{"compound": "AlRu", "space_group": "Pm-3m, no. 221", "system": "Ge randomly substituted for Al, concentration 12% on the aluminum sublattice, 6.1 per 100 sites overall", "method": "LDA on PBEsol geometries", "density of states at the Fermi level [states/(eV atom)]": 0.74}
{"compound": "non-crystalline Ru65W35", "system": "formed by rapid cooling of the melt", "method": "PBEsol", "remark": "a learned potential made the glass", "density of states at the Fermi level [states/(eV atom)]": 0.86}